First-principles data

Within r²SCAN, a neutral zinc vacancy defect in Zr₆Cu₇Zn₁₆ (Fm3̄m, cubic) (at (0.12, 0.12, 0.12), Wyckoff 32f, μ_Zn at the Zn-rich limit) (remark: ends as Cu on Zn's site beside a vacancy of Cu) is found to have a ΔEf of 1.2 eV. Within r2SCAN+rVV10 with HSE06 band edges, germanium replacing arsenic in In₃AsSe₆ (P1̄, triclinic) (remark: further charges may be stable) is found to have a ZPL (e⁻ capture at q = 0) of 0.80 eV, a dFC (electron capture, initial charge state 0) of 0.38 eV, a mean phonon energy of the q → q − 1 electron-capture transition with q = 0 of 17 meV, a HR factor S, lower limit (e⁻ capture, charge state 0) of 22.6, a classical barrier height Eb for radiationless electron capture at defect charge 0 of 0.12 eV and a peak photon energy emitted if electron capture by the 0 charge state is radiative of 0.42 eV. Within r²SCAN, a Sr₄Fe₃RuO₁₂(001) slab (P4/mmm, tetragonal) (outermost layer FeRuO₄, subsurface Sr₂O₂) is found to have a work function Φ of 5.3 eV. Within r2SCAN+rVV10, an isolated Te solute atom in NiBi₃ (Pnma, orthorhombic) (remark: it replaces Bi; with a chemical potential of 0.0 eV for the replaced atom) is found to have a solution energy referenced to the solute's elemental chemical potential of -0.17 eV. Within DD-RSH-CAM, fluorine replacing sulfur in HfS₃ (hafnium trisulfide) (Cmcm, orthorhombic) (Wyckoff 4c, x = 0, y = 0.72, z = 0.25) is found to have an ε(+/-) − Ev of 1.62 eV and an Ec − ε(+/-) of 0.48 eV. Within r2SCAN with HSE06 band edges, a sulfur-on-cadmium antisite defect in ordered Mg₀.₈Cd₀.₂S (I4̄m2, tetragonal) (in the growth limit that most favours this defect) is found to have a midgap formation energy of 2.24 eV. A random alloy of Nb3Sn0.5Rh0.5 (Pm-3n) was studied in r²SCAN, where its mean atomic volume equals 18 A^3/atom. Within r²SCAN, the (101) surface of MgSb2O6 (P42/mnm) (ending in half a plane of O over half a plane of Mg, half a plane of O and O) is found to have an isotropic surface stress f (tensile positive) of 0.2 N/m. a GeAsTe₃(101̄3) slab (P3̄1m, trigonal) (outermost layer Te, subsurface Te, a half layer of Ge, Te, As, Te and Te, from the bulk band edges) was studied in HSE, where its EA equals 4.2 eV. Within r2SCAN+U, the (110) surface of LiCrSi2O6 (P21/c) (ending in 2 O over 2 Cr, from the bulk band edges) is found to have an EA of 3.4 eV. Silicon replacing gallium in wolframite-type gallium tantalate (in the growth limit that most favours this defect) was studied in r2SCAN with HSE06 band edges, where its midgap formation energy equals -0.10 eV. Within HSE, O vacancy in SrLaInO4 (Pca21) (site 4a at 0.03 0.46 0.78) (remark: further charges may be stable) is found to have an ε(2+/+) − Ev of 2.54 eV, an Ec − ε(2+/+) of 1.77 eV, an ε(+/0) − Ev of 2.74 eV and an Ec − ε(+/0) of 1.57 eV. an Y₄Zr₃O₁₂(102̄) slab (P1, triclinic) (outermost layer 3 O, subsurface 2 O, from the bulk band edges) was studied in r²SCAN, where its E_vac − E_VBM equals 6.3 eV. A random solid solution of Cu₂SiSe₀.₃₁₂S₂.₆₈₈ (Cc, monoclinic) was studied in HSE, where its computed energy band gap equals 2.3 eV. a LaCuS₂(111̄) slab (P2₁/c, monoclinic) (outermost layer S, subsurface Cu) was studied in r²SCAN, where its surface energy equals 0.5 J/m2. Within r2SCAN+U, a neutral calcium vacancy defect in orthorhombic CaVO₃ (Pnma, orthorhombic) (μ_Ca at the Ca-rich limit) is found to have a ΔEf of 6.1 eV.